Computed values

Within HSE06, the (110) Sr2CaAu surface (Pnma) (slab thickness = 9.4 Å) is found to have a theoretical E_gap of 0.00 eV.
A two-dimensional crystal of o-SiP2 (Pnma) (1 ML) was studied in LDA, where its harmonic average of the effective mass of holes over crystal directions equals 2.224 m₀.
Within r2SCAN, the neutral rhodium vacancy (V_Rh) (14-fold site) in HfRh3Ge2 (P6_3/mmc) (supercell of 36 atoms) is found to have a DOS within ~0.4 eV of EF of 0.380 states/eV per atom.
Within vdW-DF-cx, the neutral lanthanum self-interstitial (La_i) in La3Pt2Zn4 (C2/m) (supercell of 27 atoms) is found to have a DOS within ~0.4 eV of EF of 0.732 states/eV per atom.
Within r2SCAN+D3(BJ), a neutral F interstitial in Ba2H3I (P-3m1) (24-atom cell) is found to have a net spin magnetisation per cell of 1 μ_B and a maximum spin magnetic moment on a single atom of 0.320 μ_B.
Within r2SCAN, the neutral aluminum vacancy (V_Al) (site 1 of 4) in BaAl4Se7 (Pc) (supercell of 24 atoms) is found to have a net spin magnetisation per cell of 1.002 μ_B and a maximum spin magnetic moment on a single atom of 0.399 μ_B.
Fe3Co2Pd (P4/mmm) was studied in PET-OMat-S (machine-learned potential), where its volume equals 12.3 Å³/atom.
Within PBEsol, RhTeS2 (R-3m) (remark: without LO-TO splitting) is found to have an ω_max(Γ) of 361 cm⁻¹.
Platinum incorporated on the ruthenium sublattice (Pt_Ru) in PuRu2 (Fd-3m) (1 in every 16 substituted) was studied in vdW-DF2 (remark: doubtful), where its DOS within ~0.4 eV of EF equals 2.169 states/eV per atom, its spin polarization near the Fermi level equals 62.24 %, its net spin magnetisation per cell equals 32.14 μ_B and its maximum spin magnetic moment on a single atom equals 4.881 μ_B.
Within SOGGA, HfCrAuSi2 (I-4m2) is found to have a DOS within ~0.4 eV of EF of 0.707 states/eV per atom, a spin polarization near the Fermi level of -27.31 % and a maximum spin magnetic moment on a single atom of 2.059 μ_B.
Sn4Se3STe4 (Cm) was studied in HSE06 (remark: doubtful: it includes the strain energy of another functional's geometry), where its formation enthalpy equals -0.21 eV/atom.
Within r2SCAN, Ga6N5Sb (Pm) is found to have a lattice parameter a of 5.909 Å, a b lattice parameter of 3.300 Å and a cell length c of 8.403 Å.
the (010) ordered Hg0.75Zn0.25S surface (Cm) (slab thickness = 4.0 Å) was studied in HSE06, where its ⟨dNN⟩ equals 2.369 Å, its vertical distance between the film's topmost and bottommost nuclei equals 2.713 Å and its closest atom–atom distance equals 2.260 Å.
Copper incorporated on the cadmium sublattice (Cu_Cd) in Ca2CdAsSb (Cmc2_1) (1 in every 6 substituted) was studied in MACE-MPA-0 (machine-learned potential), where its substitution energy equals 0.41 eV.
Nickel incorporated on the tantalum sublattice (Ni_Ta) in wolframite InTaO4 (P2/c) (1 in every 4 substituted) was studied in r2SCANh, where its theoretical widest gap in the density of states around EF equals 2.252 eV, its theoretical HOMO-LUMO gap equals 0.514 eV, its net spin magnetisation per cell equals 1 μ_B and its maximum spin magnetic moment on a single atom equals 0.421 μ_B.
Phosphorus incorporated on the tellurium sublattice (P_Te) (site 1 of 4) in PtSTe (Pm) (1 in every 8 substituted) was studied in rVV10, where its DOS within ~0.4 eV of EF equals 0.326 states/eV per atom.